First-principles data

Crystal & Case & Functional & Remark & (-3/-4) charge transition level above the VBM of 4H-SiC [eV] & -3/-4 charge-transition level with respect to the 4H-SiC CBM, positive below it [eV] & E(-3/-4) − E$_{V}$, with E$_{V}$ of amorphous SiO$_{2}$ [eV] & E$_{CBM}$(a-SiO$_{2}$) − ε(-3/-4) [eV] \\
\hline
C vacancy near the interface of SiO2 on 4H-SiC(11-20) & 0.8 Å into the 4H-SiC from interface 2, at a site bonded to 1 O + 3 Si & HSE06 & one site in one model; not converged with the cell's size; a charge may be bound only by the small cell; an unsure charge correction; this method missed its lab check & 3.13 & 0.00 & 5.24 & 2.23 \\